Hf substituting for Se in free-standing monolayer 2H-MoSe2
functional: rev-vdW-DF2
remark: a lower bound, as the guest's own compounds aren't counted; not checked against measurements
formation energy of the neutral defect (Mo-rich, Hf from hcp Hf): 1.58 eV
formation energy of the neutral defect (Se-rich, Hf from hcp Hf): 2.51 eV

Se on S's site beside a vacancy of S in the same plane in free-standing monolayer 2H-MoS2
functional: HSE06 hybrid DFT
remark: a lower bound, as the guest's own compounds aren't counted; not checked against measurements
E_form (neutral, Mo-rich, solid Se reservoir): 0.28 eV
E_form (neutral, S-rich, solid Se reservoir): 3.21 eV